First-principles data

cubic Gd3O12Sb5 (I-43m, no. 217) was studied in r²SCAN, where its modulus of the Gd atomic spin moment with SO coupling equals 6.83 μ_B and its net μ_spin (SOC) equals 6.97 μB per formula unit.
hexagonal CrGa3Ge2Y3 (P-62m, no. 189) was studied in r²SCAN, where its plasma energy ħω_p equals 2.55 eV, its Fermi velocity vF (rms) equals 4.76 ×10⁵ m/s, its ρλ equals 37.5 ×10⁻¹⁶ Ω m², its lowest plasma frequency ωp equals 2.36 eV, its max. plasma freq. equals 2.88 eV and its product of resistivity and electron mean free path along the most favourable axis equals 29.7 ×10⁻¹⁶ Ω m².
Within r²SCAN, hexagonal BRh2Y (P6_222, no. 180) is found to have a volume of 15.4 Å^3/atom.
Sc2Ni3Pt3 (Pmmm) was studied in r²SCAN, where its principal EFG component Vzz at the Sc site equals 0.99 ×10²¹ V/m², its scandium electric field gradient (EFG) asymmetry parameter equals 0.85, its magnitude of e²qQ/h at the Sc site equals 5.29 MHz and its highest pure quadrupole resonance frequency of scandium equals 1.05 MHz.
monoclinic S3Sc6Se2Te (C2/m, no. 12) was studied in HSE, where its computed band gap in the presence of spin-orbit coupling equals 0.00 eV.
monoclinic dimanganese arsenide (Pm, no. 6) was studied in r²SCAN, where its C46 equals -1.9 GPa.
monoclinic Br3GaNa (P2_1/m, no. 11) was studied in HSE, where its computed E_gap equals 4.20 eV.
Within r²SCAN+U, monoclinic Cl6CuNaRh (C2/c, no. 15) is found to have a magnitude of e²qQ/h at the Cu site of 114 MHz, a highest pure quadrupole resonance frequency of copper of 56.8 MHz, a principal EFG component Vzz at the Rh site of -2.05 ×10²¹ V/m² and a rhodium electric field gradient (EFG) asymmetry parameter of 0.06.
Within r²SCAN, rhombohedral GaLi4O8Rh3 (R-3m, no. 166) is found to have a principal EFG component Vzz at the Ga site of 2.18 ×10²¹ V/m², a gallium electric field gradient (EFG) asymmetry parameter of 0.00, a magnitude of e²qQ/h at the Ga site of 9.00 MHz, a highest pure quadrupole resonance frequency of gallium of 4.50 MHz, a principal EFG component Vzz at the Rh site of -1.69 ×10²¹ V/m² and a rhodium electric field gradient (EFG) asymmetry parameter of 0.19.
Within r²SCAN, Ni4Ag2Si7 (C2/m) is found to have an optical absorption per unit volume of a small spherical particle in water between 400 and 700 nm of 13 μm²/μm³ and an optical absorption per unit volume of a small spherical particle in water between 700 and 1350 nm of 5.2 μm²/μm³.
Within r²SCAN+U, rhombohedral NiO2Sb (R-3m, no. 166) is found to have a volume of 13.0 Å^3/atom.
triclinic C12H18N4NiO3 (P-1, no. 2) was studied in r²SCAN+rVV10 shifted to the HSE06 gap, where its refractive index at 589 nm in a direction 35° from the a axis equals 1.62, its n at 589 nm along the indicatrix axis 31° from the crystallographic c axis equals 1.80 and its refractive index at 589 nm for light polarized at 46° to b equals 2.11.
Within r²SCAN, cubic GaOSc3 (Pm-3m, no. 221) is found to have an optical absorption per unit volume of a small spherical particle in water between 400 and 700 nm of 16 μm²/μm³ and an optical absorption per unit volume of a small spherical particle in water between 700 and 1350 nm of 3.8 μm²/μm³.
triclinic Cl8CsFe2Mg (P-1, no. 2) was studied in r²SCAN+U+rVV10, where its average partial charge on cesium by Bader partitioning equals 0.89 e, its average partial charge on magnesium by Bader partitioning equals 1.74 e, its average partial charge on iron by Bader partitioning equals 1.47 e and its average partial charge on chlorine by Bader partitioning equals -0.70 e.
hexagonal KPSn (P6_3mc, no. 186) was studied in r²SCAN+rVV10 shifted to the HSE06 gap, where its real part of the refractive index at 589 nm with the electric field perpendicular to c equals 3.57 and its n (E ∥ c, λ = 589 nm) equals 3.10.
orthorhombic Ag2Al9Ca3 (Immm, no. 71) was studied in r²SCAN, where its real part of the dielectric constant at a wavelength of 633 nm equals -6.1 and its imaginary part of the dielectric function at 633 nm equals 28.